How well do first-principles methods describe Co (P4132)?

Lattice constant a. Calculations give 5.956 Å with GGA-PBEsol. Experiment gives 6.097 Å (ε (β-Mn type)).